monoclinic Al3As3In2P2 (space group C2) was studied in vdW-DF, where its calculated energy gap equals 1.6 eV.

Within DFT-r2SCAN, tetragonal PdPt5Yb2 (space group I4/mmm) is found to have a mass per unit volume of 17.57 g/cm³, a mean NN distance of 2.867 Å, a lattice parameter along the a axis of 5.734 Å, a length of lattice vector c of 8.212 Å, a mean Pt–neighbor distance (12 nearest neighbors) of 2.879 Å and a mean Pd–neighbor distance (12 nearest neighbors) of 2.879 Å.

The (100) surface of YRu2GeSi (space group I4mm) (8.3 Å film) was studied in DFT (LDA), where its electronic density of states near the Fermi level (within about 0.2 eV) equals 0.819 states/eV per atom.

Within r2SCAN+D3(BJ), orthorhombic Ga5N2P3 (space group Imm2) is found to have a V/N of 16 Å3/atom.

Neutral H at an interstitial site (H_i) in monoclinic La2PtSi2 (space group C2/m) (30-atom cell, from the pure elements) was studied in DFT-HSE06 (remark: doubtful: it includes the strain energy of another functional's geometry), where its E_f equals -0.7 eV.

Ge substituting for Bi in CaBiS2Cl (space group C2/m) (1 in 6) was studied in RS-DDH (remark: doubtful), where its calculated largest Eg near the Fermi energy equals 1.648 eV.

The (11-20) surface of Ta3AsP2 (space group P-6m2) (6.6 Å film) was studied in DFT-r2SCAN, where its surface energy per unit area equals 2.4 J/m2.

Within DFT-r2SCAN, the (100) surface of RbSr2BiO5 (space group Immm) (4.2 Å film) is found to have an ionisation energy of 4.4 eV.

A Pb atom occupying a Sn lattice site (PbSn) in a sheet of Pt2Se6Sn (1 in 4) was studied in DFT-HSE06, where its electron affinity (EA) equals 4.4 eV.

A neutral Sc interstitial in Sc4BiSb2 (space group I-42d) (28-atom cell) was studied in DFT (LDA), where its electronic density of states near the Fermi level (within about 0.4 eV) equals 0.990 states/eV per atom.

An Au atom occupying a Rh lattice site (AuRh) in tetragonal IrRhY2 (space group P4/mmm) (1 in 8) was studied in DFT-r2SCAN, where its lattice parameter along the a axis equals 4.880 Å, its length of lattice vector c equals 3.376 Å, its avg. dopant–NN distance (8 neighbors) equals 3.013 Å and its relative change in mean atomic volume equals 0.866 %.

Within DFT-PBEsol, rhombohedral AuGaS2(11-20) (space group R-3m) (7.2 Å film) is found to have a calculated smallest direct gap of 1.784 eV.

orthorhombic Cu2SSe2Si (space group Cmc21) was studied in PET-OMAD-S (machine-learned potential), where its formation energy per atom equals -0.3 eV per atom.

Ce substituting for Nb in LiNbO2 (space group P63/mmc) (1 in 8) was studied in DFT-PBEsol, where its calculated highest occupied to lowest unoccupied eigenvalue gap equals 0.000 eV.

orthorhombic IrPdSi2(110) (space group Pmc21) (9.0 Å film) was studied in HSEsol (remark: doubtful: it includes the strain energy of another functional's geometry), where its surface energy per unit area equals 1.8 J/m2.

A Fe atom occupying an Al lattice site (FeAl) in AlSb (1 in 27) was studied in DFT-r2SCAN (remark: doubtful), where its calculated largest Eg near the Fermi energy equals 0.558 eV. Experimentally, undoped AlSb (zincblende, F-43m) has a band gap of 1.6 eV (0 K).

Within DFT-HSE06, rhombohedral Ag3S3SeV (space group R3m) is found to have an orientationally averaged effective hole mass (harmonic average) of 0.685 m₀ and a median photon energy hν for optical transitions of 5.266 eV.

A Ge atom occupying an Al lattice site (GeAl) in tetragonal AlGaMg6 (space group P4/mmm) (1 in 4) was studied in DFT-r2SCAN, where its electronic density of states near the Fermi level (within about 0.4 eV) equals 0.378 states/eV per atom.

Within HSEsol, hexagonal CaGe2Rh3 (space group P6/mmm) is found to have a Voigt–Reuss–Hill shear modulus of 89.38 GPa, an E_VRH of 226.9 GPa, an elastic modulus C11 of 250.7 GPa, an elastic modulus C12 of 79.42 GPa, an elastic modulus C13 of 125.1 GPa and an elastic modulus C33 of 358.9 GPa.

Within r2SCAN+rVV10, orthorhombic C2Nb3Ta(100) (space group Pmn21) (6.1 Å film) is found to have a surface energy per unit area of 3.7 J/m2.

Within r2SCAN+rVV10, a P atom occupying a Se lattice site (PSe) (site 1 of 5) in trigonal Pt4SSe5Te2 (space group P3m1) (1 in 15) is found to have a lattice parameter along the a axis of 3.797 Å, a length of lattice vector c of 20.36 Å, an avg. dopant–NN distance (3 neighbors) of 2.404 Å and a relative change in mean atomic volume of -1.008 %.

Within DFT-PBEsol, tetragonal InPSr(100) (space group P4/nmm) (10.7 Å film) is found to have a surface energy per unit area of 0.8 J/m2.

A neutral vacancy on the Zr sublattice (VZr) (next to 3 Ni, 6 Si and 5 Zr) in monoclinic NiSi4Zr4 (space group C2/m) (27-atom cell, from the pure elements) was studied in r2SCAN+SOC (remark: doubtful: it includes the strain energy of another functional's geometry), where its E_f equals 4.0 eV.

orthorhombic Co4Mn3Ni5 (space group Amm2) was studied in DFT-PBEsol, where its electronic density of states near the Fermi level (within about 0.4 eV) equals 1.401 states/eV per atom, its spin polarization near the Fermi level equals 29.90 % and its maximum site-projected spin moment equals 2.513 μB.